First-principles data

Task: estimate the r²SCAN result for orthorhombic LiHgAs (Fddd).
Answer: me* (DOS) 0.35 m₀, effective density of states in the conduction band at 300 K 5.1e+18 cm⁻³, energy difference between the first and second conduction bands 0.95 eV, mh 0.67 m₀, hole DOS mass mdh 1.0 m₀ and valence band effective density of states Nv at 300 K 2.7e+19 cm⁻³

Q: What does r²SCAN give for CaCu9Al4 (I4/mcm)?
A: The mean atomic volume is 14.1 A^3/atom.

Q: What does r²SCAN give for trigonal SrYPt2Ga2 (P-3m1)?
A: The bandwidth of hyperbolic dispersion is 0.00 eV and the mean ε2 over 800–2500 nm (interband only, no Drude term) is 24.

Q: What does r²SCAN give for LaCu5Si3 (Cmcm)?
A: The unscreened Drude plasma energy is 3.75 eV, the minimum unscreened plasma energy over polarizations is 2.90 eV, the lowest-energy plasmon is 15.52 eV, the plasmonic FOM (−Re ε/Im ε) at 633 nm is 0.03, the solar absorptance of an opaque sample is 40 % and the light transmittance τv of a 10 nm layer is 24 %.

Q: What does r2SCAN shifted to the HSE06 gap give for monoclinic Rb2NiIO6 (C2/m)?
A: The principal refractive index at 589 nm (axis close to the bc-plane normal) is 1.75, the refractive index at 589 nm for light polarized along b is 1.77 and the principal refractive index at 589 nm (axis inclined 8° to c) is 2.11.

Task: estimate the r²SCAN result for orthorhombic NiAuGa (Cmcm).
Answer: ε2^inter(3 eV) 10 and ε2^inter(5 eV) 8.0

Q: What does r²SCAN give for monoclinic In4P6N12S (Cm)?
A: The C46 is 1.3 GPa.

Q: What does r²SCAN give for orthorhombic La2Pd9Al (Cmmm)?
A: The partial DOS of La 5d states at EF per eV and La atom is 0.35, the partial DOS of La 4f states at EF per eV and La atom is 0.039, the partial DOS of Pd 4d states at EF per eV and Pd atom is 0.28 and the partial DOS of Al 3p states at EF per eV and Al atom is 0.45.

Q: What does r2SCAN+U give for rhombohedral K2NiP2O6 (R-3m)?
A: The CBM effective mass is 34.00 m₀.

Q: What does r2SCAN+rVV10 give for tetragonal AuSn5Te4 (I4/mmm)?
A: The unscreened Drude plasma energy is 4.22 eV, the minimum unscreened plasma energy over polarizations is 4.13 eV, the lowest-energy plasmon is 14.75 eV, the plasmonic FOM (−Re ε/Im ε) at 633 nm is 0.59, the solar absorptance of an opaque sample is 31 % and the light transmittance τv of a 10 nm layer is 15 %.

Task: estimate the r²SCAN result for tetragonal CrIr2Zn (P4/mmm).
Answer: magnitude of the spin contribution to the chromium magnetic moment in the presence of SOC 2.35 μ_B

Task: estimate the r²SCAN result for monoclinic Bi2CuNbO6 (P21/c).
Answer: me* (DOS) 0.77 m₀, effective density of states in the conduction band at 300 K 1.7e+19 cm⁻³, energy difference between the first and second conduction bands 0.27 eV, mh 1.5 m₀, hole DOS mass mdh 1.5 m₀ and valence band effective density of states Nv at 300 K 4.4e+19 cm⁻³